Computed values

crystal, space group, case, theory, result, lab value
Cs₂NbVO₆, P2₁, -, HSE06, theoretical E_g 4.62 eV, -
Ruddlesden-Popper Sr₂HfO₄, I4/mmm, (101) surface, r2SCAN, surface energy σ 1.11 J m⁻², -
Cs₂SeBr₆, Fm3̄m, -, r2SCAN+rVV10, net magnetic moment μ 0.00 μ_B/atom, -
CaTbAl₄, F4̄3m, -, r2SCAN, formation energy per atom -0.46 eV/atom, -
LiSi2BO6, C2, -, r2SCAN, formation energy per atom -2.81 eV/atom, -
hcp Re, P6₃/mmc, (0001) surface, PBE, work function 4.92 eV, "work function 5.5 eV (single crystal, (0001) face)"
MnBr₂, P3̄m1, -, r2SCAN+rVV10, maximum on-site magnetic moment 4.49 μB; μ_0M_s 0.00 T; energy change from FM to the most stable non-FM ordering -4 meV per magnetic atom, "ordered moment 5 μB (trigonal, for Mn, 1.35 K)"
Cu₅Hg₂Ga₅Cl₂₄, P2, -, HSE06, theoretical E_g 1.79 eV, -
Bi2CdO4, C2/m, -, HSE06, theoretical min. direct gap 3.52 eV, -
Tl₂Ta₂O₇, Fd3̄m, (210) surface, r2SCAN, surface energy σ 0.97 J m⁻², -
BaAlSnH, P3m1, (11-20) surface, r2SCAN+rVV10, ionization potential 3.92 eV, -
CsRh₄Pb₄, I4/m, (100) surface, PBE, work function 3.00 eV, -
"GaSe:N (N_N = 10^17.6 cm⁻³, T_growth = 900 °C, anion share = 1)", -, -, VASP (PBEsol with hybrid band edges), log10 hole carrier concentration (cm-3) 13.41; dopant supersaturation 0.713 eV, -
RbRh₂P₂, I4/mmm, (001) surface, r2SCAN+rVV10, surface energy σ 0.52 J m⁻², -
"Ru: the Ru(0001) surface with 1 F and 2 Ru added, structure 1f4048", -, -, r2SCAN, energy relative to the starting structure -0.63 eV, -
hexagonal Ti₅Si₃, -, -, r2SCAN, theoretical E_g 0.00 eV, "band gap 0 eV (metallic, no gap)"